With DFT-PBEsol, we obtain for tetragonal Ta₄Nb₃W (P4/mmm) a DOS near EF (about ±0.2 eV) of 1.248 states/eV per atom, a Voigt–Reuss–Hill shear modulus of 58.22 GPa, a Hill Young's modulus EH of 159.8 GPa, an elastic stiffness coefficient c11 of 299.8 GPa, an elastic stiffness coefficient c12 of 163.9 GPa and an elastic stiffness coefficient c13 of 164.8 GPa.
Calculations on BaNiCu (P-6m2) with DFT (LDA) yield an E_form of 0.11 eV/atom.
Calculations on rhombohedral Pb₂SeTe (R3̄m) with DFT-r2SCAN yield a volume per atom of 32.1 Å^3/atom.
Calculations on cubic Co₇Ag (Fm3̄m) with DFT-PBEsol yield an elastic stiffness coefficient c44 of 146.6 GPa, a largest atomic spin magnetic moment of 1.668 μ_B, a Poisson's ratio νH in the Hill approximation of 0.305, an aggregate compressional wave velocity VP of 6.021 km/s, a transverse wave speed cT in a polycrystalline solid of 3.187 km/s and a θD^el of 474.0 K.
With PET-MAD-S 1.6+D3(BJ) (machine-learned potential), we obtain for monoclinic BiSAt (P2₁/m) (+4.5% uniaxial strain along [100]) an energy relative to the unstrained structure of 2.137 meV per atom and a uniaxial normal stress (compression negative) of 0.401 GPa.
Calculations on tetragonal BaVNiAs₂ (I4̄m2) (on the lattice of BaVNiP2) with DFT-HSE06 yield a DOS near EF (about ±0.2 eV) of 0.154 states/eV per atom, a spin polarisation of the electronic states near the Fermi level of 10.45 % and a largest atomic spin magnetic moment of 1.805 μ_B.
With PBEsol+SOC, we obtain for VMo3 (Fm-3m) a volume per atom of 14.7 Å^3/atom.
With MACE-MPA-0 (machine-learned potential), we obtain for trigonal NiCu₃Ag₂ (P3̄m1) an E_form of 0.14 eV/atom.
With r2SCAN+SOC, we obtain for Ti3MoRu2 (Cmmm) a volume per atom of 14.8 Å^3/atom.
With MACE-MPA-0 (machine-learned potential), we obtain for triclinic CsHSe (P1̄) (remark: doubtful: it relaxed to a cell whose proportions differ from the given one's by over 8%) a volume per atom of 32.9 Å^3/atom.
Calculations on tetragonal ZrTi₂TaGe₂ (P4mm) with PET-OMat-S (machine-learned potential) yield a Voigt–Reuss–Hill shear modulus of 64.28 GPa, a Hill Young's modulus EH of 167.4 GPa, an elastic stiffness coefficient c11 of 182.1 GPa, an elastic stiffness coefficient c12 of 139.2 GPa, an elastic stiffness coefficient c13 of 88.10 GPa and an elastic stiffness coefficient c33 of 280.8 GPa.
With PET-MAD-S 1.6 (machine-learned potential), we obtain for trigonal InGa₃NSb₃ (P3m1) a volume per atom of 25.8 Å^3/atom.
With PET-OMat-S (machine-learned potential), we obtain for tetragonal In₂SnS (I4̄2d) (-1.5% biaxial strain in the (001) plane) a volume per atom of 31.9 Å^3/atom.
With DFT-r2SCAN, we obtain for cubic ScCo₃Al₄ (Im3̄m) a net magnetization of 0.20 μB per atom.
Calculations on tetragonal Sr₂Se₃ (I4₁md) with DFT-HSE06 yield a theoretical energy gap of 1.27 eV.
With DFT-HSE06, we obtain for Ga4Al2As3P3 (P3m1) an electron band mass of 0.20 m_0.